Calculations on Sc3CrO6 (space group R-3) with r2SCAN+U yield a magnetic moment per atom of 0.30 μB/atom. Calculations on Cs2BiPuO6 (space group Fm-3m) with DFT-r2SCAN yield a magnetic moment per atom of 0.00 μB/atom. With r2SCAN+rVV10, we obtain for C16H14CoN2O5 (space group P-1) a magnetic moment per atom of 0.00 μB/atom. With DFT-r2SCAN, we obtain for Ni6ZnSb (space group P-6m2) a magnetic moment per atom of 0.00 μB/atom. Calculations on Rb4(O2)3 (rubidium sesquioxide) (space group Fdd2) with DFT-r2SCAN yield a magnetic moment per atom of 0.10 μB/atom. With DFT-r2SCAN, we obtain for Co5Ni2 (space group C2/m) a magnetic moment per atom of 1.51 μB/atom. Calculations on Ba2CaBi2CuF14 (space group C2/c) with r2SCAN+U yield a magnetic moment per atom of 0.05 μB/atom. With r2SCAN+U, we obtain for wurtzite manganous oxide a magnetic moment per atom of 0.00 μB/atom. With r2SCAN+U, we obtain for Co3O2F4 (space group P-1) a magnetic moment per atom of 0.33 μB/atom. With DFT-r2SCAN, we obtain for YScAs (space group I4/mmm) a magnetic moment per atom of 0.43 μB/atom. Calculations on NaCuPdF6 (space group P42nm) with DFT-r2SCAN yield a magnetic moment per atom of 0.00 μB/atom. With DFT-r2SCAN, we obtain for SrAgF4 (space group I4/mcm) a magnetic moment per atom of 0.00 μB/atom. Calculations on NiPaF6 (space group Fm-3m) with r2SCAN+U yield a magnetic moment per atom of 0.38 μB/atom. With DFT-r2SCAN, we obtain for RbMgRu2O8 (space group P-3) a magnetic moment per atom of 0.25 μB/atom. Calculations on Li6Eu5Sn9 (space group Cmcm) with DFT-r2SCAN yield a magnetic moment per atom of 0.37 μB/atom. Calculations on CaRh3O4 (space group Pm-3n) with DFT-r2SCAN yield a magnetic moment per atom of 0.14 μB/atom.